Simulation summary

cubic BiLi₂Na [#225] | PET-OMat-S (machine-learned potential) | lattice thermal conductivity at room temperature, averaged over x, y and z: 1.708 W/(m K) | mean phonon thermal conductivity κ_ph at room temperature, excluding phonon-isotope scattering: 1.725 W/(m K)